Computed values

1. ScB7P8 [#44]: vdW-DF-C09 DOS within ~0.4 eV of EF 0.219 states/eV per atom
2. WTa3Se2Te6 [#156]: rev-vdW-DF2 (remark: doubtful) DOS within ~0.4 eV of EF 0.628 states/eV per atom
3. MnFePt intermetallic [#107]: vdW-DF-cx DOS within ~0.4 eV of EF 1.142 states/eV per atom, largest on-site spin moment 2.784 μ_B
4. Fe3Mn6GeSi2 [#164], (0001) plane strained biaxially by -1.5%: GGA-PBEsol DOS within ~0.4 eV of EF 0.966 states/eV per atom, spin polarisation in the vicinity of the Fermi level 9.83 %, largest on-site spin moment 2.001 μ_B, half-trace of the in-plane stress tensor (compression negative) -8.866 GPa
5. YBCO (YBa2Cu3O7): r2SCAN+D3(BJ) DOS within ~0.4 eV of EF 0.247 states/eV per atom
6. MoB2 (molybdenum boride) [#194]: GGA-PBE DOS within ~0.4 eV of EF 0.286 states/eV per atom
7. AlB2Sb2P [#156]: revTPSS DOS within ~0.4 eV of EF 0.221 states/eV per atom
8. HfMn3Fe3SiGe5 [P2]: GGA-PBEsol DOS within ~0.4 eV of EF 0.686 states/eV per atom, spin polarisation in the vicinity of the Fermi level -24.91 %, largest on-site spin moment 1.783 μ_B